First-principles data

At the LAK with a full core hole on r2SCAN geometries level, an O atom (neighbours Ga at 1.80 Å (which has 4 O), In at 2.11 Å (5 O), In at 2.13 Å (5 O)) in low-density a-InGaZnO4 (ρ = 4.75 g/cm³) (pristine structure from quench run 1, 1 eV line broadening, absolute energy scale set by the measured peak of ZnO) (remark: not checked against measurements; a learned potential made the glass) shows a peak cross-section of the O K-edge absorption (1st of 2 peaks) of 0.98 Mb and a peak cross-section of the O K-edge absorption (2nd of 2 peaks) of 0.82 Mb.